* layered monoclinic germanium(IV) sulfide: Meep, on r2SCAN+rVV10 with the gap of HSE06 efficiency of a flat lens's zone at 532 nm 48 %
* Bi2WO6 (space group Aea2): Meep, on r2SCAN with the gap of HSE06 efficiency of a flat lens's zone at 532 nm 51.2 %
* magnesium orthotellurate (Mg$_3$TeO$_6$) (space group #148): Meep, on r2SCAN with the gap of HSE06 efficiency of a flat lens's zone at 532 nm 14.8 %
* sodium selenate (Na$_2$SeO$_4$) (space group #70): Meep, on r2SCAN with the gap of HSE06 efficiency of a flat lens's zone at 532 nm 9.5 %